First-principles data

a-In–Ga–Zn–O with cation ratio In:Ga:Zn = 2:1:3, O atom (bonded to 4 In; 3.93 Å from the defect) at an O vacancy with one H 2.6 Å away (charge -1; as H on metal; the missing O was bonded to 3 In and 1 Zn; the metals nearest to the vacant site are In at 1.8 Å, Zn at 2.3 Å, In at 2.3 Å, In at 2.6 Å and Zn at 2.8 Å) by r²SCAN (remark: not checked against measurements; a learned potential made the glass; it may ionize in a larger cell; metals trap two of the electrons, and in HSE06 such forms are almost never as stable as charge +1; without the cell's charged background, about 0.2 eV higher per unit of positive charge; with the core hole its sign may differ) -> initial-state ΔBE(O 1s) vs. the O mean in the defect-free film -0.19 eV, defect-induced initial-state shift in the O 1s binding energy of the same atom -0.24 eV